DFT results

Calculations on the Y/GaAs(001) metal-semiconductor junction with r²SCAN with HSE06 band edges (remark: this method failed a lab check: a barrier's change between two contacts on one III–V crystal; this method failed a lab check: a barrier's change between two nitrides or other such compounds on Si or Ge) yield an n-type Schottky barrier of 0.24 eV and a p-type Schottky barrier of 0.98 eV. In experiments on Y on GaAs, the Schottky barrier for electrons is 0.71 eV (film, 1e+16 carriers per cm³, MOCVD-grown GaAs, metal deposited in UHV, I-V).